First-principles data

reaction NH* + O* → OH* + N* on N/Ti-terminated TiN(100) | harmonic transition-state theory on optB88-vdW//rev-vdW-DF2 (remark: the same calculation in rev-vdW-DF2 missed its lab check on barriers) | log₁₀(k<sub>1</sub>/s⁻¹), forward step, per site with θ = 1 for each adsorbed reactant, T = 200 °C -1.9 | log₁₀(k<sub>1</sub>/s⁻¹), forward step, per site with θ = 1 for each adsorbed reactant, T = 300 °C 0.5 | log₁₀(k<sub>1</sub>/s⁻¹), forward step, per site with θ = 1 for each adsorbed reactant, T = 400 °C 2.1 | log10 of the reverse reaction rate per site in s⁻¹ at unit coverages and 300 °C 10.4
CO<sub>2</sub>* dissociation to CO* and O* on NiSi(010) with mixed Ni/Si termination (indexed with b < a < c) | harmonic transition-state theory on optB88-vdW//rev-vdW-DF2 (remark: the same calculation in rev-vdW-DF2 missed its lab check on barriers) | log10 of the forward rate coefficient in s⁻¹ at 200 °C 8.3 | log10 of the forward rate coefficient in s⁻¹ at 300 °C 9.2 | log10 of the forward rate coefficient in s⁻¹ at 400 °C 9.9 | log10 of the reverse reaction rate per site in s⁻¹ at unit coverages and 300 °C 1.9 | log10 of the probability of reaction per surface impingement from the gas at 300 °C 0.0
SiH<sub>2</sub>N(C(CH<sub>3</sub>)(NCH<sub>3</sub>))(CH<sub>3</sub>)_ad → Me-amd_ad + SiH<sub>2</sub>_ad at the Si-terminated (011) surface of MnP-structured RhSi (b < a < c), Me-amd: N,N'-dimethylacetamidinate | harmonic transition-state theory on r2SCAN+rVV10//rev-vdW-DF2 (remark: the same calculation in rev-vdW-DF2 missed its lab check on barriers) | log10 of the forward rate coefficient in s⁻¹ at 200 °C 5.5 | log10 of the forward rate coefficient in s⁻¹ at 300 °C 6.7 | log10 of the forward rate coefficient in s⁻¹ at 400 °C 7.6 | log10 of the reverse reaction rate per site in s⁻¹ at unit coverages and 300 °C 8.5
the reaction SiFI2* → SiI2* + F* on Ni-terminated δ-Ni2Si(100) (axes b < a < c) | harmonic transition-state theory on optB88-vdW//rev-vdW-DF2 (remark: the same calculation in rev-vdW-DF2 missed its lab check on barriers) | log10 of the forward rate coefficient in s⁻¹ at 200 °C -2.8 | log10 of the forward rate coefficient in s⁻¹ at 300 °C 0.0 | log10 of the forward rate coefficient in s⁻¹ at 400 °C 1.9
the reaction Nb(CH3)3Cl2* + H* → Nb(CH3)2Cl2* + CH4* on Si-terminated NbSi2(10-12) | harmonic transition-state theory on r2SCAN+rVV10//rev-vdW-DF2 (remark: the same calculation in rev-vdW-DF2 missed its lab check on barriers) | log₁₀(k<sub>1</sub>/s⁻¹), forward step, per site with θ = 1 for each adsorbed reactant, T = 200 °C 3.0 | log₁₀(k<sub>1</sub>/s⁻¹), forward step, per site with θ = 1 for each adsorbed reactant, T = 300 °C 4.9 | log₁₀(k<sub>1</sub>/s⁻¹), forward step, per site with θ = 1 for each adsorbed reactant, T = 400 °C 6.2
surface reaction cyclo[C(CHCH<sub>3</sub>)CCHCHCH](ads) → cyclo[C(CHCH<sub>2</sub>)CCHCHCH](ads) + H(ads) on Ru(10-15) | harmonic transition-state theory on RPBE//rev-vdW-DF2 | log10 of the forward rate coefficient in s⁻¹ at 200 °C 8.8 | log10 of the forward rate coefficient in s⁻¹ at 300 °C 9.5 | log10 of the forward rate coefficient in s⁻¹ at 400 °C 9.9 | log10 of the reverse reaction rate per site in s⁻¹ at unit coverages and 300 °C 4.1
dissociation of adsorbed CH<sub>3</sub>NCH<sub>2</sub> into adsorbed CH<sub>3</sub>NCH and H on Co(0001) | harmonic transition-state theory on rev-vdW-DF2 (remark: this method missed its lab check on barriers) | log10 of the forward rate coefficient in s⁻¹ at 200 °C 12.3 | log10 of the forward rate coefficient in s⁻¹ at 300 °C 12.5 | log10 of the forward rate coefficient in s⁻¹ at 400 °C 12.6 | log10 of the reverse reaction rate per site in s⁻¹ at unit coverages and 300 °C 8.0 | log10 of the probability of reaction per surface impingement from the gas at 300 °C 0.0
dissociation of adsorbed CH<sub>2</sub>CH(CH)O into adsorbed CH<sub>2</sub>CH(C)O and H on Mo(111) | harmonic transition-state theory on RPBE//rev-vdW-DF2 | log10 of the forward rate coefficient in s⁻¹ at 200 °C 10.0 | log10 of the forward rate coefficient in s⁻¹ at 300 °C 10.5 | log10 of the forward rate coefficient in s⁻¹ at 400 °C 10.8 | log10 of the reverse reaction rate per site in s⁻¹ at unit coverages and 300 °C 4.2
reaction Ru(CH3C(O)CC(CH3)O)(acac)2* → Ru(acac)2* + CH3C(O)CC(CH3)O* on Ru/Si-terminated CsCl-type RuSi(110), acac: acetylacetonate | harmonic transition-state theory on RPBE//rev-vdW-DF2 | log10 of the forward rate coefficient in s⁻¹ at 200 °C 9.1 | log10 of the forward rate coefficient in s⁻¹ at 300 °C 9.8 | log10 of the forward rate coefficient in s⁻¹ at 400 °C 10.3 | log10 of the reverse reaction rate per site in s⁻¹ at unit coverages and 300 °C 6.4
dissociation of adsorbed SiFCH<sub>3</sub> into adsorbed CH<sub>3</sub> and SiF on the Si-terminated Mo<sub>3</sub>Si(110) surface | harmonic transition-state theory on optB88-vdW//rev-vdW-DF2 (remark: the same calculation in rev-vdW-DF2 missed its lab check on barriers) | log10 of the forward rate coefficient in s⁻¹ at 200 °C 0.8 | log10 of the forward rate coefficient in s⁻¹ at 300 °C 2.9 | log10 of the forward rate coefficient in s⁻¹ at 400 °C 4.3 | log10 of the reverse reaction rate per site in s⁻¹ at unit coverages and 300 °C 4.1
CH<sub>3</sub>C(N)NCH(CH)CH<sub>2</sub>(ads) → CH<sub>3</sub>C(N)N(ads) + CH<sub>2</sub>CHCH(ads) on mixed-terminated (Al/Co) CoAl(110) | harmonic transition-state theory on optB88-vdW//rev-vdW-DF2 (remark: the same calculation in rev-vdW-DF2 missed its lab check on barriers) | log10 of the forward rate coefficient in s⁻¹ at 200 °C 7.6 | log10 of the forward rate coefficient in s⁻¹ at 300 °C 8.6 | log10 of the forward rate coefficient in s⁻¹ at 400 °C 9.3 | log10 of the reverse reaction rate per site in s⁻¹ at unit coverages and 300 °C 3.7
surface reaction cyclo[CH(O)CHCH<sub>2</sub>CHCHCH](ads) → cyclo[CH(O)CHCHCHCHCH](ads) + H(ads) on Ir(111) | harmonic transition-state theory on optB88-vdW//rev-vdW-DF2 (remark: the same calculation in rev-vdW-DF2 missed its lab check on barriers) | log10 of the forward rate coefficient in s⁻¹ at 200 °C 7.0 | log10 of the forward rate coefficient in s⁻¹ at 300 °C 8.2 | log10 of the forward rate coefficient in s⁻¹ at 400 °C 9.0 | log10 of the reverse reaction rate per site in s⁻¹ at unit coverages and 300 °C 5.0
the reaction C2H5* → CH3* + CH2* on Si-terminated IrSi(011) (axes b < a < c) | harmonic transition-state theory on RPBE//rev-vdW-DF2 | log10 of the forward rate coefficient in s⁻¹ at 200 °C -9.5 | log10 of the forward rate coefficient in s⁻¹ at 300 °C -5.6 | log10 of the forward rate coefficient in s⁻¹ at 400 °C -2.9 | log10 of the reverse reaction rate per site in s⁻¹ at unit coverages and 300 °C -3.9
elementary step *C<sub>2</sub>H<sub>2</sub> → 2 *CH on Rh(111) in the presence of 6.0 preadsorbed CO species per nm², 1.01 nm² cell | harmonic transition-state theory on rev-vdW-DF2 (remark: this method missed its lab check on clean surfaces' barriers) | log10 of the forward rate coefficient in s⁻¹ at 200 °C 5.9 | log10 of the forward rate coefficient in s⁻¹ at 300 °C 7.1 | log10 of the forward rate coefficient in s⁻¹ at 400 °C 8.0 | log10 of the reverse reaction rate per site in s⁻¹ at unit coverages and 300 °C 3.5
SiCH₃(ads) + H(ads) → CH₄(ads) + Si(ads) on Si-terminated TaSi₂(101̄2) | harmonic transition-state theory on optB88-vdW//rev-vdW-DF2 (remark: the same calculation in rev-vdW-DF2 missed its lab check on barriers) | log₁₀(k<sub>1</sub>/s⁻¹), forward step, per site with θ = 1 for each adsorbed reactant, T = 200 °C -10.4 | log₁₀(k<sub>1</sub>/s⁻¹), forward step, per site with θ = 1 for each adsorbed reactant, T = 300 °C -6.2 | log₁₀(k<sub>1</sub>/s⁻¹), forward step, per site with θ = 1 for each adsorbed reactant, T = 400 °C -3.2 | log10 of the reverse reaction rate per site in s⁻¹ at unit coverages and 300 °C -5.2
reaction Cu(hfac)(vtms)* → Cu(vtms)* + hfac* on Cu(111), hfac: hexafluoroacetylacetonate, vtms: vinyltrimethylsilane, SiC5H12 | harmonic transition-state theory on rev-vdW-DF2 (remark: this method missed its lab check on barriers) | log10 of the forward rate coefficient in s⁻¹ at 200 °C 10.7 | log10 of the forward rate coefficient in s⁻¹ at 300 °C 11.3 | log10 of the forward rate coefficient in s⁻¹ at 400 °C 11.7 | log10 of the probability of reaction per surface impingement from the gas at 300 °C 0.0